{"compound": "N on O's site in amorphous In-Ga-Zn oxide (In:Ga:Zn = 5:1:6)", "system": "at an O site originally bonded to Zn at 2.02 Å, In at 2.14 Å, Zn at 2.24 Å, In at 2.36 Å", "method": "HISS", "remark": "a learned potential made the glass; not checked against measurements, and a related check on crystals missed; a single hole may be bound too weakly; one site in one model", "E_CBM - E(+/0) [eV]": 0.55, "E_CBM - E(0/-) [eV]": 0.80, "E(+/0) - E_VBM [eV]": 2.56, "E(0/-) - E_VBM [eV]": 2.31}
{"compound": "amorphous InGaZnO4 generated with a cooling rate of 270 K/ps", "system": "O atom (neighbours Ga at 1.84 Å (which has 4 O), Zn at 2.00 Å (4 O), In at 2.11 Å (5 O)), defect-free quenched configuration #1", "method": "HSE06 ΔSCF on r2SCAN geometries", "remark": "not checked against measurements; a learned potential made the glass", "XPS chemical shift ΔEb of the O 1s level relative to its mean in the defect-free film [eV]": -0.42}
{"compound": "W_3 cluster supported on a MoS2 monolayer", "system": "lowest-energy non-flat-lying structure", "method": "r2SCAN+rVV10", "min. d(W–W), intracluster [angstrom]": 2.37, "closest contact with a surface S atom [angstrom]": 2.25, "Q_Bader of the cluster [e]": 1.58, "Hirshfeld-partitioned net spin moment on the supported cluster [Bohr magnetons]": 0.2, "E_adh (vs. isolated cluster at its as-adsorbed geometry, positive if bound) [eV]": 4.52}
{"compound": "unsupported (101) thin film of I41/amd anatase TiO2 with a thickness of 4 metal-atom layers", "system": "2 adsorbed HCl per face in a 2×1 cell (39 Å²)", "method": "r2SCAN on r2SCAN+rVV10 geometries", "remark": "not checked against measurements", "surface energy σ (mean of both faces, relative to the crystal and free HCl at 0 K) [J/m^2]": -0.28, "energy of adsorption on the initially bare film, per HCl (negative when energetically favoured) [eV]": -1.140}
{"compound": "(2×2) oxygen-covered Ru(0001) surface (¼ ML in threefold hcp sites)", "system": "H2 adsorbed, 1.01 nm² surface unit cell", "method": "optB88-vdW//r2SCAN+rVV10", "remark": "not checked against measurements", "molecular ΔE_ads (negative for binding) [eV]": -0.46}
{"compound": "gaseous Ge(vinyl)4", "method": "PBE0-D3(BJ)", "central-atom-to-ligand Ge-C distance [angstrom]": 1.938, "IAO atomic charge at the Ge center [e]": 0.96, "atoms-in-molecules (AIM) charge of the central Ge atom [e]": 1.65}
{"compound": "a vacancy of Al paired with O in place of N at the 180° domain wall on (11-20) in wurtzite AlN", "system": "the armchair inversion boundary, charge -2, defect at (0.333, 0.667, 0) and (0.333, 0.667, -0.5) of the non-polar parent's cell, one defect per 107 Å² of wall", "method": "PBEsol on r2SCAN+rVV10 geometries", "remark": "not checked against measurements; the defect partly reverses its neighbours; uncorrected for its images' field, which can attract the wall", "defect–domain-wall binding energy (positive = attractive) [eV]": 0.270, "magnitude of the defect energy difference between the two domains [eV]": 0.826}
{"compound": "SiC", "space_group": "P63mc", "system": "Ge on C's site at the stacking fault (4,1) on (0001), 4H polytype, Zhdanov numbers counted towards the Si face, charge 0, relative to its hexagonal site in the bulk", "method": "r2SCAN (VASP)", "remark": "not checked against measurements", "segregation energy E_seg (negative if favorable) in locally cubic stacking, 0.3 Å from the fault center on the anion-face side [eV]": 0.019, "E_seg (cubic stacking, 2.2 Å from the fault midplane toward the cation face) [eV]": -0.003, "segregation energy E_seg (negative if favorable) in locally cubic stacking, 2.8 Å from the fault center on the anion-face side [eV]": 0.005, "site energy ΔE in a hexagonal (h) stacking environment, 4.7 Å from the centre of the planar defect towards the cation-terminated face [eV]": -0.017, "E_seg (cubic stacking, 9.8 Å from the fault midplane toward the cation face) [eV]": 0.000}
{"compound": "α-cristobalite SiO2(101) with 4.9 single silanols per nm²", "system": "reaction O-H* + Zr(NEtMe)4 → O-Zr(NEtMe)3* + HNEtMe (first ligand exchange), 1.63 nm² cell", "method": "HSE06-D3(BJ)//r2SCAN+rVV10", "remark": "not checked against measurements", "energy of the separated products relative to the separated reactants, at the best site found [eV]": -2.11}
{"compound": "gas-phase dissociation TaF5(NHMe2) → TaF5 + HNMe2", "method": "B2GP-PLYP-D3(BJ)//ωB97X-D3(BJ)", "remark": "not checked against measurements", "bond strength (BDE, 0 K) [eV]": 1.60}
{"compound": "gaseous WO2(NH2)2", "method": "PBE0-D3(BJ)", "central-atom-to-ligand W-O distance [angstrom]": 1.704, "central-atom-to-ligand W-N distance [angstrom]": 1.938, "IAO atomic charge at the W center [e]": 1.83, "atoms-in-molecules (AIM) charge of the central W atom [e]": 2.83}
{"compound": "O⁻ + ReO2(OH)⁺ ion-pair channel of gas-phase ReO3(OH) under electron impact", "method": "CCSD(T)//ωB97X-D3(BJ)", "remark": "not checked against measurements; some of this molecule's thresholds have a large triples correction", "reaction threshold energy from thermochemistry at 0 K [eV]": 13.92}
{"compound": "GaN (gallium nitride)", "system": "substitutional platinum impurity at the gallium site (PtGa), charge 0, spin 3/2, about C3v symmetry, nucleus: Ga with 4 N at 1.93 to 1.95 Å, 3.21 Å from the atom with the most spin, mean of 6 alike", "method": "PBEsol on HSE06 geometries", "⁶⁹Ga quadrupole coupling constant [MHz]": -4.52, "spin-up minus spin-down electron count in the atom's Voronoi cell [electrons]": 0.014}
{"compound": "diamond cubic Si", "space_group": "Fd-3m", "system": "interstitial Zn, charge +1, spin 1/2, about Td symmetry, nucleus: Si with 4 Si at 2.35 to 2.36 Å, 4.83 Å from the atom with the most spin, mean of 4 alike", "method": "DD-PBE0 on HSE06 geometries", "remark": "probably depends on the cell's size", "spin-up minus spin-down electron count in the atom's Voronoi cell [electrons]": 0.043}
{"compound": "CH3CHCH adsorbed on Mo(111)", "method": "r2SCAN+rVV10//rev-vdW-DF2", "remark": "the same calculation in rev-vdW-DF2 missed its lab check", "formation energy referenced to gas-phase CH4 and H2 [eV]": 1.90}
{"compound": "alpha-aluminum oxide", "system": "H_i diffusion, path: the lowest for long-range travel, charge -1", "method": "r²SCAN", "remark": "not checked against measurements", "lowest eigenvalue of the saddle-point elastic dipole tensor relative to the orientation-averaged ground state (positive for lattice expansion) [eV]": -8.5, "intermediate principal value of the saddle-point elastic dipole tensor relative to the orientation-averaged ground state (positive = expansive) [eV]": 8.1, "highest principal value of the activation elastic dipole tensor (saddle point minus orientation-averaged ground state, positive for expansion) [eV]": 10.7}
{"compound": "free-standing (001) slab of tetragonal (P42/nmc) Hf0.5Zr0.5O2 with 8 cation layers", "system": "indexed using lattice parameters 3.6, 3.6 and 5.2 Å, Hf planes alternating with Zr planes, 2 exchange(s) of type O → 2 F per 26 Å² on each of the two surfaces", "method": "LDA on r2SCAN+rVV10 geometries", "remark": "not checked against measurements; the film left that phase as it relaxed, and what it became depends on the search", "area-normalized excess energy ΔE/2A (average of both faces, relative to the crystal and free HF and H2O at 0 K) [J/m^2]": -1.436, "E_form referenced to monoclinic P21/c bulk and free molecular HF and H2O at 0 K [meV per cation]": -202.6, "total-energy change per oxygen atom of the bare film replaced by 2 F, with uptake of HF and release of H2O (exothermic if negative) [eV]": -2.516, "magnitude of the vacuum-level offset between the two faces [eV]": 0.00}
{"compound": "cubic NiAl (nickel monoaluminide)", "space_group": "Pm-3m", "system": "step (edge ∥ [011]) on the (100) surface (Al termination), most stable PBEsol step-edge termination at mid-range chemical potentials (least coordinated atom: Al, CN 7), Al-deficient by 1 per step repeat unit referenced to crystal plus terraces, without reconstruction, 1 layer high, derived from the (3 -1 1) vicinal face with 6.1 Å terraces", "method": "PBEsol", "remark": "such dipoles came out smaller than the few measured ones", "electric dipole moment of one repeat length of step (positive for work function change ΔΦ < 0) [D]": -0.199}
{"compound": "monoclinic hafnia", "space_group": "P21/c", "system": "complex formed by an interstitial hydrogen atom and a substitutional lanthanum impurity at the hafnium site (H_i–La_Hf), charge -1, spin 1/2, about C1 symmetry, nucleus: Hf with 7 O at 2.05 to 2.26 Å, 3.46 Å from the atom with the most spin", "method": "HSE06", "remark": "this charge is never the stable one", "spin-up minus spin-down electron count in the atom's Voronoi cell [electrons]": 0.016, "Nd↑ − Nd↓ in the atom's PAW sphere [electrons]": 0.016}
{"compound": "bare W(110)", "system": "reaction [C5H7O2]* + Hf(OtBu)4 → OtBu* + [C5H7O2]Hf(OtBu)3* (Hf(OtBu)4 = tetrakis(tert-butoxo)hafnium) at a full inhibitor layer of acetylacetone (enol) (bound by Hacac → C5H7O2* + ½ H2; 2.7 per nm²), 1.48 nm² cell", "method": "rev-vdW-DF2//r2SCAN+rVV10", "remark": "not checked against measurements; from a constrained structure, not a true saddle", "ΔE‡ relative to the separated reactants [eV]": 5.22, "activation barrier from the adsorbed state [eV]": 5.93}
{"compound": "planar-constrained hexagonal h-GaN with 16.7% of the cations replaced by Ca and 8.33% by Ta", "system": "stress-free, Ga36Ca8Ta4N48 SQS supercell, one configuration", "method": "r2SCAN+rVV10", "remark": "not checked against measurements", "unit-cell dimension a [angstrom]": 3.464, "lattice parameter c [angstrom]": 4.622}
{"compound": "adsorbed CCCHCHCC on Al/Ir-terminated IrAl(110)", "method": "RPBE//rev-vdW-DF2", "remark": "the same calculation in rev-vdW-DF2 missed its lab check", "formation energy referenced to gas-phase CH4 and H2 [eV]": 10.16}
{"compound": "reaction of [Fe(H3SiO4)(H2O)5]²⁺ with H3SiO4⁻ in water to give [Fe(H3SiO4)2(H2O)4]⁺ and H2O", "system": "ligand, in any protonation state: silicate", "method": "PBE0-D3(BJ)/SMD//B3LYP-D4 with no outer waters", "remark": "the same calculation in ωB97M-V/SMD missed its lab check; the method's mean absolute error on like measurements is 8.8 log units", "base-10 logarithm of the binding constant K at 25 °C": 17.8}
{"compound": "β-silicon nitride", "space_group": "P63/m", "system": "interstitial oxygen atom (O_i), charge +1, spin 1/2, about C1 symmetry, nucleus: O with 1 N at 1.30 Å and 1 Si at 1.66 Å, part of the defect, 1.3 Å from the atom with the most spin", "method": "r2SCAN on HSE06 geometries", "quadrupolar coupling constant χ of oxygen-17 [MHz]": -11.7, "spin-up minus spin-down electron count in the atom's Voronoi cell [electrons]": 0.210}
{"compound": "gas-phase reaction Ga(NiPr2)3 → GaH(NiPr2)2 + iPrN=CMe2", "method": "transition-state theory on r2SCAN-D4//PBE0-D3(BJ)", "remark": "not checked against measurements", "decadic logarithm of k∞ in s⁻¹ at a temperature of 200 °C": -2.8, "decadic logarithm of k∞ in s⁻¹ at a temperature of 300 °C": 0.0, "decadic logarithm of k∞ in s⁻¹ at a temperature of 400 °C": 1.9}
{"compound": "GaAs (F-43m) with Sn on 3.12% of the Ga sites (6.9×10²⁰ cm⁻³)", "system": "periodic array of neutral dopants, at the undoped r2SCAN lattice, no spin-orbit coupling", "method": "HSE06 on r2SCAN geometries", "remark": "this method missed its lab check", "Burstein–Moss shift of the undoped host at the same electron concentration in the rigid-band approximation [eV]": 0.795, "electron optical mass (pristine host, rigid-band model, same carrier concentration) [m0]": 0.196, "unscreened plasma energy of the undoped host in the rigid-band approximation at the same electron concentration [eV]": 2.20}
{"compound": "C vacancy near the interface of SiO2 on 4H-SiC(11-20)", "system": "2.2 Å inside the 4H-SiC as measured from interface 2, site with 4 bonds to Si", "method": "HSE06", "remark": "one site in one model; the defect moves or rebonds away from this site; this method missed its lab check", "(+2/+1) charge transition level above the VBM of 4H-SiC [eV]": 0.09, "+2/+1 defect level measured down from the conduction-band bottom of 4H-SiC [eV]": 3.04, "+2/+1 trap level above the valence band edge of amorphous SiO2 [eV]": 2.21, "thermodynamic transition level (+2/+1), energy below the conduction band minimum of amorphous SiO2 [eV]": 5.26, "(+1/0) charge transition level above the VBM of 4H-SiC [eV]": 1.65, "+1/0 defect level measured down from the conduction-band bottom of 4H-SiC [eV]": 1.48}
{"compound": "dissociative electron attachment to gas-phase CF2Br2 yielding CFBr2⁻ + F", "method": "ωB97M-V//ωB97X-D3(BJ)", "remark": "not checked against measurements", "reaction threshold energy from thermochemistry at 0 K [eV]": 2.56}
{"compound": "ZrO2 glass", "system": "reaction Zr-O + H2 → Zr-H + H-O of one molecule with one Zr-O bond, representative scissile bond of 2.02 Å, attacked Zr center 7-fold coordinated by O, departing O 3-fold by Zr, angled 107° and 145° from that bond", "method": "transition-state theory on r2SCAN+rVV10", "remark": "not checked against measurements; a learned potential made the glass; other bonds change too; includes the molecule's move from another atom, where it may react more easily; the attacked bond doesn't fully break; no tunnelling or back reaction", "log10 of the attempt frequency in s⁻¹ at 25 °C, including the zero-point energy factor": 12.7, "log10 of the attempt frequency in s⁻¹ at 400 °C, including the zero-point energy factor": 12.7, "log10 of the attempt frequency in s⁻¹ at 900 °C, including the zero-point energy factor": 12.7}
{"compound": "structurally distorted (100)-oriented cubic TaN with a bare surface", "system": "F atom (bonded to Ta of the surface; one of 2 alike) of reacted CF4 (split into CF2 (on Ta) and 2 × F (on Ta)), at a coverage of 0.65/nm²", "method": "r2SCAN on r2SCAN+rVV10 geometries", "remark": "the thin slab distorts; the surface is metastable, as it has a lower form; other products may be lower", "ground-state QTAIM charge of F [e]": -0.69, "F Bader charge (core-hole state, incl. hole charge) [e]": 0.00, "adsorbate Bader electron gain in the core-hole state (overstates charge transfer)": 0.41}
{"compound": "cubic Co (cobalt)", "space_group": "Fm-3m", "system": "isolated 0.73 nm thick (110) slab, 6-layer slab", "method": "PBEsol", "max. site magnetic moment [Bohr magnetons]": 1.81, "minimum atomic magnetic moment m_min (negative when opposite to the largest moment) [Bohr magnetons]": 1.55, "net magnetic moment per 6-atom cell (sum of atomic moments) [Bohr magnetons]": 9.98}
{"compound": "gaseous Sn(NEtMe)3", "system": "name: tris(ethylmethylamido)tin", "method": "ωB97M-V//ωB97X-D3(BJ)", "ΔE_relax (anion, neutral geometry → anion geometry) [eV]": -0.76}